Simulation summary

rev-vdW-DF2 run on Sn2SiF8 in C2, no. 5 finished: density = 4.43 g/cm³
r2SCAN run on Zr4OsCu in I422, no. 97 finished: density = 8.73 g/cm³, energy above competing phases = 37 meV/atom, cohesive energy = 6.03 eV/atom, states at Fermi level = 1.22 per eV per atom
r2SCAN+rVV10 run on RuIrBeB2 in I4mm, no. 107 finished: density = 11.15 g/cm³, energy above competing phases = 65 meV/atom, cohesive energy = 6.53 eV/atom, states at Fermi level = 0.19 per eV per atom
r2SCAN+rVV10 run on Ba4Sb3 in I-43d, no. 220 finished: density = 5.33 g/cm³, energy above competing phases = 31 meV/atom, cohesive energy = 3.75 eV/atom, states at Fermi level = 1.10 per eV per atom
r2SCAN run on ScTaC2 in Fd-3m finished: density = 8.87 g/cm³, energy above competing phases = -37 meV/atom, cohesive energy = 7.63 eV/atom, states at Fermi level = 0.13 per eV per atom
r2SCAN run on NaB2P2 in P-3m1, no. 164 finished: density = 2.56 g/cm³, energy above competing phases = 204 meV/atom, cohesive energy = 4.31 eV/atom, states at Fermi level = 0.25 per eV per atom
r2SCAN run on Ti2WMo3Re4 in R-3m, no. 166 finished: density = 14.33 g/cm³, energy above competing phases = 53 meV/atom, cohesive energy = 6.68 eV/atom, states at Fermi level = 0.40 per eV per atom
r2SCAN+rVV10 run on CdTi(BO3)2 in R-3c, no. 167 finished: density = 4.57 g/cm³, cohesive energy = 6.21 eV/atom
r2SCAN run on Nb2FeB2 in P4/mbm finished: density = 7.65 g/cm³, energy above competing phases = 19 meV/atom, cohesive energy = 6.64 eV/atom, states at Fermi level = 0.32 per eV per atom
r2SCAN+rVV10 run on LaRh3B2 in P6/mmm finished: density = 9.60 g/cm³, energy above competing phases = 9 meV/atom, cohesive energy = 6.44 eV/atom, states at Fermi level = 0.48 per eV per atom
r2SCAN run on Nb3SnH2 in P42/mmc, no. 131 finished: density = 8.31 g/cm³, energy above competing phases = -13 meV/atom, cohesive energy = 4.83 eV/atom, states at Fermi level = 0.31 per eV per atom
r2SCAN+rVV10 run on ZrO2 in P21/m finished: density = 5.83 g/cm³, cohesive energy = 7.67 eV/atom [observed: ZrO2 (monoclinic, P21/c): density = 5.83 g/cm³ (theoretical density); ZrO2 (phase not stated): cohesive energy = 7.573 eV per atom (heats of formation)]